Au6BSn2 [Fm-3m]
functional: PET-OMat-S (machine-learned potential)
bulk modulus: 106 GPa

As2Mo [#12], under an applied pressure of 20 GPa
functional: PET-OMAD-S (machine-learned potential)
bulk modulus: 242 GPa

Mo3Ta4 [#191]
functional: DFT-HSE06
bulk modulus: 232 GPa

AsIn4P3 [#156]
functional: DFT-PBEsol
bulk modulus: 63 GPa

GaAsO4 [Cmmm]
functional: SevenNet-0 (machine-learned potential)
bulk modulus: 177 GPa

Rb2AgBi [Cmcm]
functional: DFT (LDA)
bulk modulus: 21 GPa

Hg6SSe4Te [#8]
functional: DFT-PBEsol
bulk modulus: 50 GPa

Hg2Mg2S3Se [#160]
functional: PET-OMat-S (machine-learned potential)
bulk modulus: 49 GPa

CdPb3Te4 [Pmm2]
functional: DFT-HSE06
bulk modulus: 31 GPa

In2Ni3W [#123]
functional: DFT-HSE06
bulk modulus: 167 GPa

BaOSeZn [#63]
functional: PET-MAD-S 1.6+D3(BJ) (machine-learned potential)
bulk modulus: 61 GPa

Co4HfRh [#216]
functional: DFT-PBEsol
bulk modulus: 226 GPa

PtV5 [#65]
functional: PET-OMat-S (machine-learned potential)
bulk modulus: 200 GPa

HfS8Si2Ti [#119]
functional: DFT-PBEsol
bulk modulus: 92 GPa

Ag4NiPd [#47]
functional: SevenNet-0 (machine-learned potential)
bulk modulus: 108 GPa

SiGeO4 [C2221]
functional: DFT-r2SCAN
bulk modulus: 17 GPa